According to rev-vdW-DF2 with HSE06 band edges, Mg in an interstitial position (Mg_i) in wurtzite ZnO in P6_3mc, #186 (using elemental reference phases for the atomic chemical potentials) (remark: a lower state may be missing; not checked against measurements) has a formation energy ΔEf with the Fermi level at the center of the bandgap of -1.79 eV and a thermodynamically stable charge state at EF = E_VBM + Eg/2 of 2 e. According to r2SCAN meta-GGA, an O atom (bonded to 1 In, 1 Ga and 2 Zn at 1.87 to 2.24 Å) (the lower in coupling of 2 such) in a-In–Ga–Zn–O with cation ratio In:Ga:Zn = 1:3:6 (pristine, quenched model 3) (remark: such values missed their lab check; a learned potential made the glass) has a ¹⁷O quadrupolar coupling constant C_Q of -3.48 MHz and an EFG asymmetry parameter η of 0.74. According to PBE0-D3(BJ)/SMD//B3LYP-D4, the Si(NH2)3-NHSi(NH2)3 + H2O reaction in aqueous solution (Si–N cleavage, silicon nitride cluster model) (associative mechanism, in pure water, 3 extra water molecules treated explicitly) (remark: this method missed its lab check; ωB97M-V's Si-N barriers are far below those from measured etch rates) has an overall free-energy barrier ΔG‡ (25 °C, largest climb from the reactants or any earlier minimum) of 71.7 kJ mol⁻¹ and a log10 of the per-bond transition state theory rate in s⁻¹ at 25 °C in pure H2O of 0.2. According to r2SCAN meta-GGA, an O atom (bonded to 3 In and 1 Ga; 3.60 Å from the defect) at an O vacancy (charge 0; the missing O was bonded to 2 In and 1 Ga; nearest metals In at 1.8 Å, In at 2.3 Å, Ga at 3.0 Å, Ga at 3.1 Å and Ga at 3.3 Å) in amorphous indium gallium oxide with an atomic In:Ga ratio of 1:1 (remark: such values missed their lab check; a learned potential made the glass) has a ¹⁷O quadrupolar coupling constant C_Q of 3.22 MHz and an EFG asymmetry parameter η of 0.19. According to scalar-relativistic MP2, a pair of neutral Li and O atoms in vacuum (lowest-energy electronic solution found, head-on encounter, energy as ECM) (remark: not checked against measurements) has a minimum internuclear distance at a collision energy of 1 eV of 1.091 Å, a minimum internuclear distance at a collision energy of 3 eV of 1.027 Å, a minimum internuclear distance at a collision energy of 10 eV of 0.887 Å, a minimum internuclear distance at a collision energy of 30 eV of 0.674 Å, a minimum internuclear distance at a collision energy of 100 eV of 0.4308 Å and a minimum internuclear distance at a collision energy of 300 eV of 0.2825 Å. According to transition-state theory on optB88-vdW//r²SCAN+rVV10, the reaction [C11H19O2]* + HfCp(NMe2)3 → NMe2* + [C11H19O2]Hf(C5H5)(NMe2)2 (HfCp(NMe2)3 = (cyclopentadienyl)tris(dimethylamido)hafnium) at a full inhibitor layer of 2,2,6,6-tetramethyl-3,5-heptanedione (enol) (bound by Hthd + OH* → C11H19O2* + H2O; 1.4 per nm²) on a-SiO2 with a surface OH coverage of 4.1 per nm² (surface cell area 1.45 nm², p = 10 Pa) (remark: not checked against measurements; from a constrained structure, not a true saddle; one patch of a glass that a learned potential made; the final products' energy is unknown; the reference layer relaxed to a lower form; the slab has a lower form; with estimated vibrations) has a log10 of the net rate per site in s⁻¹ at 150 °C, for this reaction in the absence of competing ones of -43.6, a log10 of the net rate per site in s⁻¹ at 250 °C, for this reaction in the absence of competing ones of -36.4 and a log10 of the net rate per site in s⁻¹ at 350 °C, for this reaction in the absence of competing ones of -31.5. According to ωB97M-V/C-PCM//B3LYP-D4, the aqueous cleavage of the Si-O bond of SiF3-OSi(CH3)3 (a cluster model of a silylated oxide or low-k film) by H3PO4 (3 extra explicit H2O, [etchant] = 1 M, associative pathway) (remark: this method missed its lab check; the change with temperature is unreliable) has a base-10 logarithm of the per-bond Eyring rate in s⁻¹ at 80 °C and an etchant concentration of 1 mol L⁻¹ of 1.9 and a base-10 logarithm of the per-bond Eyring rate in s⁻¹ at 160 °C and an etchant concentration of 1 mol L⁻¹ of 1.8. At the r²SCAN+rVV10 level, lone iron atom on a free-standing one-layer 1T-SnS2 membrane with two S vacancies, one in each face and as near each other as possible (where the adatom comes to rest) (remark: this method missed its lab check) shows an out-of-plane distance from the center plane of the sheet of 0.91 Å. According to ωB97M-V//ωB97X-D3(BJ), the gas-phase dissociation TiCpMe⁻ → TiCp⁻ + CH3 (remark: not checked against measurements; a ground state's spin is unsure; more diffuse functions might bind the anion more) has a dissociation energy (T = 0 K) of 2.65 eV. At the r²SCAN+rVV10 level, the band of the twist of CH2 bonded to C and N (mixed with the wag of CH2 bonded to C and N; 4 modes per cell) at the reacting site after the step Hf(NEtMe)4 → Hf(NEtMe)3* + NEtMe* on p(2×2) buckled-dimer reconstruction of clean Si(100) (simulation cell of 1.2 nm²) (remark: the product may have lower forms) shows an assigned motion's contribution to the vibrational band of 57 %. According to transition-state theory on rev-vdW-DF2//r²SCAN+rVV10, the reaction [C4H9S]* + MoO2Cl2 → Cl* + [C4H9S]MoO2Cl at a full inhibitor layer of butanethiol (bound by BuSH + OH* → C4H9S* + H2O; 3.1 per nm²) on amorphous Ta2O5 with 4.7 OH per nm² (1.27 nm² cell, gas at 10 Pa) (remark: not checked against measurements; one patch of a glass that a learned potential made; the slab has a lower form; with estimated vibrations) has an Arrhenius activation energy of the gaseous product's desorption step, 400 °C of 1.02 eV and a 400 °C desorption rate constant of the gaseous product, as log10(k/s⁻¹) of 12.8. At the PBEsol ΔSCF on r²SCAN+rVV10 geometries level, a C atom (bonded to 3 H and C; one of 4 alike) of intact adsorbed SiH3(NiPr2) on bare α-Al2O3(0001) (coverage 0.73 per nm²) (remark: not checked against measurements; at best metastable, as a reacted form is lower) shows a C 1s binding energy shift relative to C bonded to 3 H and C in gas-phase SiH3(NiPr2) of -0.55 eV. According to CCSD(T)//PBE0-D3(BJ), the gas-phase reaction [GaH2(OH)]2 → 2 GaH2(OH) (remark: not checked against measurements) has a dissociation enthalpy (T = 298 K) of 181.7 kJ mol⁻¹. According to RPBE, the exchange of a host Al atom with a neighboring Al vacancy in orthorhombic ZrAl in Cmcm, #63 (jump vector (1, -0.14, 0.5) in fractional coordinates, jump length 4.28 Å) (remark: not checked against measurements; not relaxed in its magnetic state; may depend on the cell's size; another atom leaves its site on the way) has a forward hop barrier of 4.43 eV. According to ωB97X-D3(BJ), the entrance complex for the WCl4 + CH3Cl abstraction channel of the gas-phase WCl5 + CH3 reaction (spin multiplicity 3) has a S_rel (298 K, 1 bar, separated reactants as zero) of -112.6 J/(mol K), a length of the additional W-C bond between the two reactants of 2.78 Å, a Mayer bond order (MBO) of the additional W–C bond linking the reactants of 0.40, a Hirshfeld charge of the first reactant fragment of -0.12 e and an excess of spin-up over spin-down electrons on the first reactant's atoms of 1.26. At the RPBE level, B at the coincidence interface of W(001) with TiN(001) (one solute atom per 0.80 nm², matched at 8:9 surface cells, rotated by 45°, TiN strained by -0.2% and -0.2%) (remark: not checked against measurements; an idealized interface, with no sites tried inside the TiN) shows an energy change on moving the solute from an interstitial site in bulk W to the most stable segregation site of -3.80 eV. At the harmonic transition-state theory on RPBE//rev-vdW-DF2 level, the reaction CH3C(CH2)NC* → CH3C(CH)NC* + H* on Ni(111) shows a base-10 logarithm of the forward reaction rate constant in s⁻¹ at 200 °C of 11.0, a base-10 logarithm of the forward reaction rate constant in s⁻¹ at 300 °C of 11.5, a base-10 logarithm of the forward reaction rate constant in s⁻¹ at 400 °C of 11.9 and a lg(k_rev/s⁻¹) at 300 °C, site-normalised, unit coverages of 7.9. At the r²SCAN+rVV10 on rescaled r²SCAN geometries level, H trapped at a vacancy of N in VN in P-6m2 (H next to 6 V and 8 N, including the vacancy's formation, H taken from H2 gas, removed N referred to the pure element) (remark: not checked against measurements) shows a dissolution energy neglecting zero-point vibrations of 3.97 eV and a heat of solution with the ZPE correction calculated in r2SCAN of 4.00 eV. According to a collision-limit estimate on CCSD(T)//PBE0-D3(BJ), the gas-phase reaction [Ge(NMe2)2]2 → 2 Ge(NMe2)2 (remark: not checked against measurements) has a log10 of an upper bound on the high-pressure rate constant in s⁻¹ at 200 °C of 10.3, a log10 of an upper bound on the high-pressure rate constant in s⁻¹ at 300 °C of 11.9 and a log10 of an upper bound on the high-pressure rate constant in s⁻¹ at 400 °C of 13.1. According to scalar-relativistic PBE0, an isolated pair of neutral Li and Sb atoms (lowest electronic state found, relative to the separate atoms) (remark: not checked against measurements) has an interatomic potential energy U(r) at r = 0.1 Å of 10193.8 eV, an interatomic potential energy U(r) at r = 0.125 Å of 7035.1 eV, an interatomic potential energy U(r) at r = 0.15 Å of 5132.3 eV, an interatomic potential energy U(r) at r = 0.2 Å of 3057.7 eV, an interatomic potential energy U(r) at r = 0.25 Å of 1958.9 eV and an interatomic potential energy U(r) at r = 0.3 Å of 1299.9 eV. According to PBE0-D3(BJ)//ωB97X-D3(BJ), the reactant complex of the gas-phase abstraction Ru(cymene)(chd) + OH → Ru(cyclo[C(C(CH3)2)CHCHC(CH3)CHCH])(chd) + H2O (doublet; chd: 1,3-cyclohexadiene, cymene: p-cymene) (remark: not checked against measurements) has a H_rel (298 K, separated reactants as zero) of -131.1 kJ mol⁻¹. At the RPBE//rev-vdW-DF2 level, the reaction Mo(N(CH3)2)3N* → Mo(N(CH3)2)2N* + N(CH3)2* on Mo/N-terminated β-Mo2N(001) (remark: this method puts whole depositions too far uphill) shows an energy change of the surface reaction, each species adsorbed on its own of 0.03 eV. At the HSE06 hybrid DFT level, As on O's site in monoclinic ZrO2 in P21/c (charge +2, spin 1/2, on the O site with 3 Zr at a mean 2.09 Å, about C1 symmetry, nucleus: O with 4 Zr at 2.14 to 2.31 Å, 2.81 Å from the atom with the most spin) (remark: this charge is never the stable one) shows a p-projected spin magnetization within the atom's PAW sphere of 0.029 electrons. At the HSE06 at r²SCAN's lattice level, a F atom occupying an O lattice site paired with H in an interstitial position (F_O–H_i) in zircon-type HfSiO4 (charge state 0, C1 symmetry) shows a H–Si bond length at the defect (96-site supercell, single k-point) of 1.452 Å and a F–H bond length at the defect (96-site supercell, single k-point) of 2.011 Å. According to r2SCAN meta-GGA, slip by 1/2[1-10] on the (111) plane in cubic SiC in F-43m, #216 (shuffle set, n = 2×10²⁰ cm⁻³) (remark: not checked against measurements) has a γus (normal relaxation only) of 4147 mJ/m², a normalised shear displacement at the peak of the γ-line, out-of-plane relaxation only of 0.5 and a maximum restoring stress, relaxation along the plane normal only of 43.49 GPa. According to HSE06 on r²SCAN+rVV10 geometries, antipolar orthorhombic Pbca HfO2 with a cerium cation fraction of 6.25% (polar-phase (111) in-plane lattice, ε∥ = +2%, this phase in its lowest-energy epitaxial orientation, single quasirandom Hf30Ce2O64 supercell) (remark: not checked against measurements) has a highest occupied energy level vs. that of the ferroelectric Pca2_1 film, aligned on the anions of -0.06 eV and a CBM relative to the polar Pca21 film's CBM, anion-aligned of -0.06 eV. At the r²SCAN with semicore states level, a Zn atom (bonded to 4 O at 1.95 to 2.08 Å) in a-In–Ga–Zn–O with cation ratio In:Ga:Zn = 1:3:2 (pristine, quenched model 3) (remark: such values missed their lab check; a learned potential made the glass) shows a zinc-67 quadrupolar coupling C_Q of 9.1 MHz. At the r²SCAN+rVV10 level, an unsupported (100) nanosheet comprising 6 cationic layers of m-HfO2 (P21/c) (surface loading of 4 H2O for every 27 Å² of each face) (remark: not checked against measurements) shows an average bond length d_avg in cation layer 1 from the surface (mean of both sides of the slab) of 2.124 Å, an average bond length d_avg in cation layer 2 from the surface (mean of both sides of the slab) of 2.127 Å and an average bond length d_avg in cation layer 3 from the surface (mean of both sides of the slab) of 2.125 Å. According to optB88-vdW//rev-vdW-DF2, the reaction NH3* + Cl* → NH2* + HCl* on Si-terminated NbSi2(10-12) (remark: not checked against measurements) has an energy change of the surface reaction, each species adsorbed on its own of 0.80 eV. According to r2SCAN meta-GGA, the P impurity in a Σ5(001) twist boundary of FCC Ir (replacing Ir, 1.35 solute atoms per nm²) has a d_min(P-Ir) of 2.24 Å, a Bader charge on the phosphorus solute of 0.27 e and a GB expansion along the plane normal, referenced to the clean GB of -0.03 Å. According to B2GP-PLYP-D3(BJ)//ωB97X-D3(BJ), the gas-phase dissociative ionization e⁻ + ZnCl(dmp) → Zn(dmp) + Cl⁺ + 2 e⁻ (dmp: 3-dimethylaminopropyl) (remark: not checked against measurements) has an Eth (thermochemical, 0 K) of 17.76 eV. According to RPBE//rev-vdW-DF2, the reaction Ru(acac)2(CO)2* → Ru(CH3C(O)CHC(CH2)O)(acac)(CO)2* + H* on Ru(0001) precovered with 7.5 H per nm² (1.59 nm² cell, acac: acetylacetonate) (remark: the reactant is unbound in this method, so this means little) has an Ea from the adsorbed reactant of 0.27 eV.